clean Mo(110) surface, reaction Mo(NtBu)2(NMe2)2 → Mo(NtBu)(NMe2)2* + NtBu* (Mo(NtBu)2(NMe2)2 = bis(tert-butylimido)bis(dimethylamido)molybdenum) at a full inhibitor layer of (dimethylamino)trimethylsilane (bound by SiMe3(NMe2) → SiC5H14N* + ½ H2; 2.0 per nm²), less one molecule per cell,, 1.54 nm² supercell by r2SCAN+rVV10 (remark: not checked against measurements; the inhibitors move aside, over an unknown barrier) → transition-state energy relative to the separated reactants -2.80 eV, surface reaction barrier starting from the adsorbed state 0.47 eV, ΔETS, inhibited minus uninhibited surface, each at its best site 2.03 eV, ΔE, separated reactants → adsorbed products -3.46 eV
OH-terminated amorphous Al2O3 (7.2 OH nm⁻²), reaction [CH3S]* + MoCl5 → Cl* + [CH3S]MoCl4 at a full inhibitor layer of methanethiol (bound by MeSH + OH* → CH3S* + H2O; 4.5 per nm²), 1.11 nm² supercell by HSE06-D3(BJ)//r2SCAN+rVV10 (remark: not checked against measurements; from a constrained structure, not a true saddle; one patch of a glass that a learned potential made; the products lie above the transition state; the slab has a lower form) → transition-state energy relative to the separated reactants -1.40 eV
clean Cu(111) surface, reaction [C5H7O2]* + Hf(NMe2)4 → NMe2* + [C5H7O2]Hf(NMe2)3* (Hf(NMe2)4 = tetrakis(dimethylamido)hafnium) at a full inhibitor layer of acetylacetone (enol) (bound by Hacac → C5H7O2* + ½ H2; 2.7 per nm²), less one molecule per cell,, 1.48 nm² supercell by r2SCAN+rVV10 (remark: not checked against measurements; from a constrained structure, not a true saddle) → transition-state energy relative to the separated reactants -1.23 eV, surface reaction barrier starting from the adsorbed state 0.03 eV
OH-terminated amorphous HfO2 (6.7 OH nm⁻²), reaction MoCl5 → MoCl4* + Cl* at a full inhibitor layer of aniline (bound by aniline + OH* → C6H6N* + H2O; 4.2 per nm²), less one molecule per cell,, 1.19 nm² supercell by rev-vdW-DF2//r2SCAN+rVV10 (remark: not checked against measurements; from a constrained structure, not a true saddle; one patch of a glass that a learned potential made) → transition-state energy relative to the separated reactants -0.57 eV, surface reaction barrier starting from the adsorbed state 0.60 eV, ΔETS, inhibited minus uninhibited surface, each at its best site 1.60 eV
OH-terminated amorphous SiO2 (4.1 OH nm⁻²), reaction [C4H10O2Si]H* + MoO2Cl2 → [C4H10O2Si]MoO2Cl* + HCl at a full inhibitor layer of butyltrihydroxysilane (bound by Si(nBu)(OH)3 + H* → SiC4H11O2* + H2O; 2.8 per nm²), less one molecule per cell,, 1.45 nm² supercell by HSE06-D3(BJ)//r2SCAN+rVV10 (remark: not checked against measurements; an unconfirmed saddle; one patch of a glass that a learned potential made; the slab has a lower form) → transition-state energy relative to the separated reactants -0.31 eV, surface reaction barrier starting from the adsorbed state 0.72 eV
clean W(110) surface, reaction AlEt3 → AlEt2* + Et* (AlEt3 = triethylaluminium), 1.13 nm² supercell by optB88-vdW//r2SCAN+rVV10 (remark: r2SCAN+rVV10 missed its lab check on barriers; a lower path may exist; the saddle may be that of another motion) → transition-state energy relative to the separated reactants -2.15 eV, highest energy barrier from a minimum lying on the path itself 0.08 eV
OH-terminated amorphous Ta2O5 (4.7 OH nm⁻²), reaction O-H* + Ru(tmm)(CO)3 → O-Ru(CO)3(tmm·H)* (Ru(tmm)(CO)3 = tricarbonyl(trimethylenemethane)ruthenium) at a full inhibitor layer of acetic acid (bound by AcOH + OH* → C2H3O2* + H2O; 3.9 per nm²), less one molecule per cell,, 1.27 nm² supercell by r2SCAN+rVV10 (remark: not checked against measurements; one patch of a glass that a learned potential made; the slab has a lower form) → transition-state energy relative to the separated reactants 0.02 eV, surface reaction barrier starting from the adsorbed state 1.18 eV, ΔETS, inhibited minus uninhibited surface, each at its best site -0.24 eV, ΔE, separated reactants → adsorbed products -0.78 eV
amorphous Si3N4 with 4.3 NH2 and 4.3 NH per nm², reaction N-H* + HfCpCl3 → N-Hf(C5H5)Cl2* + HCl (HfCpCl3 = trichloro(cyclopentadienyl)hafnium) at a full inhibitor layer of acetylacetone (enol) (bound by Hacac + NH2* → C5H7O2* + NH3; 3.4 per nm²), less one molecule per cell,, 1.16 nm² cell by HSE06-D3(BJ)//r2SCAN+rVV10 (remark: not checked against measurements; from a constrained structure, not a true saddle; its edge-sharing tetrahedra may be unusually reactive; one patch of a glass that a learned potential made; the slab has a lower form) → transition-state energy relative to the separated reactants 1.19 eV, surface reaction barrier starting from the adsorbed state 2.17 eV, ΔETS, inhibited minus uninhibited surface, each at its best site 2.07 eV